Calculated properties

Mn1 Mo1 P1 in Pnma was studied in r2SCAN, where its ρλ along the worst axis equals 33.4 ×10⁻¹⁶ Ω m².
Pb4Hf2Sb2O13 in Imm2 was studied in r2SCAN, where its formation enthalpy equals -2.2 eV per atom.